Calculated properties

Task: estimate the TASK result for CeZr7O16 (I-4m2).
Answer: calculated bandgap 2.7 eV

Task: estimate the r2SCAN result for cubic zirconium oxysulfide.
Answer: calculated bandgap 2.9 eV

Q: What does DD-RSH-CAM with spin-orbit coupling give for InAlP2 (I-42d)?
A: The calculated bandgap is 2.4 eV.
In experiments on Al0.5In0.5P (alloy, F-43m), the smallest direct gap is 2.61 eV (film, 6e+17 carriers per cm³, p-type cladding layer in laser structure, photoreflectance).

Q: What does r²SCAN+rVV10 give for Zn$_{4}$In$_{15}$GaO$_{4}$N$_{16}$ (P1)?
A: The calculated bandgap is 0.2 eV.